First-principles data

Q: What does RPA@r2SCAN give for Cs2H4AsP [Imm2]?
A: The mixing enthalpy with respect to Amm2 CsH2As and Amm2 CsH2P is 3.132 meV atom⁻¹.